## Cs2CuAuCl2Br4 (I4/mmm), -1% uniaxial strain along [100]
PBE0 results
theoretical electronic band gap: 1.89 eV

## TiSn4C5 (P3m1)
HSE06 hybrid DFT results
theoretical min. direct gap: 2.361 eV
median optical transition energy E_med: 5.529 eV

## RhPdAs (P4/nmm), +1.6% uniaxial strain along [100]
PET-OMat-S (machine-learned potential) results
atomic volume: 16.0 Å^3/atom

## lead dioxide (PbO2) (Fm-3m)
rev-vdW-DF2 results
ΔH_f: -0.91 eV/atom
experiment: PbO2 (tetragonal, P42/mnm): formation enthalpy -277.4 kJ/mol (298 K)

## Mn2Ni3AlS8 (R-3m)
rMS-RPBEl results
remark: doubtful: it includes the strain energy of another functional's geometry
ΔH_f: -0.48 eV/atom

## Au5Co (Cmmm), on the lattice of Ir5Co
DFT (PBEsol) results
magnetic moment: 0.21 μB per atom

## Ga2Al4N3As3 (P3m1)
r²SCAN+D3(BJ) results
DOS near E_F (about ±0.4 eV): 0.078 states/eV per atom

## face-centered cubic rhodium, -1.2% uniaxial strain along [111]
HSE06 hybrid DFT results
DOS near E_F (about ±0.2 eV): 0.870 states/eV per atom
average v_F: 8.148 10⁵ m/s
strain energy: 2.958 meV atom⁻¹
applied uniaxial stress (σ > 0 for tension): -6.051 GPa

## ScGaGe (Cmcm), on the lattice of ScSiGe
HSE06 hybrid DFT results
DOS near E_F (about ±0.2 eV): 0.300 states/eV per atom
Hill shear modulus: 39.17 GPa
VRH Young's modulus: 104.1 GPa
Poisson's ratio (Hill): 0.329
isotropic aggregate V_P: 5.099 km s⁻¹
polycrystalline shear wave velocity: 2.576 km s⁻¹

## Pb2Cd2SnSe5 (R3m), R3m order with 12% unlike pairs
WC results
remark: doubtful: it includes the strain energy of another functional's geometry
energy difference ΔE with respect to the R-3m arrangement having 0% dissimilar-atom pairs: -1.992 meV atom⁻¹

## wurtzite zinc telluride, +3% biaxial strain in the (11-20) plane
r2SCAN meta-GGA results
direction-averaged hole mass m_h (harmonic mean): 0.263 m_0
strain energy: 14.73 meV atom⁻¹
mean in-plane normal stress in the tension-positive convention: 2.771 GPa
experiment: unstrained ZnTe (F-43m): hole mass 0.6 m_e (300 K)

## Ga3BP4 (I-42m), at 12 GPa
GFN1-xTB (tight binding) results
atomic volume: 17.5 Å^3/atom

## AgCu2GaTe4 (I-42m), +1% biaxial strain in the (001) plane
HSE06 hybrid DFT results
DOS near E_F (about ±0.2 eV): 0.510 states/eV per atom

## xenon (Xe) (Fm-3m), at 8 GPa
GAM results
theoretical electronic band gap: 5.88 eV
experiment: Xe (solid, Fm-3m) at ambient pressure: band gap 9.3 eV (55 K)

## Ba3FeSn2O9 (P-3m1), at 10 GPa
HSE06 hybrid DFT results
magnetic moment: 0.27 μB per atom

## ordered BaMo0.5W0.5O3 (Fm-3m)
HSE06 hybrid DFT results
theoretical electronic band gap: 0.00 eV